Calculated properties

Os on the Si site in 4H-SiC (P63mc) (4H, charge +2, S=1, k-site Si, nearly C_3v-symmetric) was studied in hybrid DFT (HSE06), where its integrated spin density summed over all C sites equals 0.45 electrons, its integrated spin density summed over all Os sites equals 1.20 electrons and its integrated spin density summed over all Si sites equals 0.35 electrons.
Within PBEsol on HSE06 geometries, C on the O site complexed with Ti on the Hf site in HfZrO4 (Pc) (polar orthorhombic polymorph, (001) planes occupied alternately by hafnium and zirconium, net charge +1, electron spin 1/2, at the oxygen position averaging 2.11 Å from 2 Hf and 1 Zr, symmetry close to C1) (remark: this charge is never the stable one) is found to have an integrated spin density summed over all C sites of 0.54 electrons, an integrated spin density summed over all Hf sites of 0.07 electrons, an integrated spin density summed over all O sites of 0.30 electrons, an integrated spin density summed over all Ti sites of -0.02 electrons and an integrated spin density summed over all Zr sites of 0.11 electrons.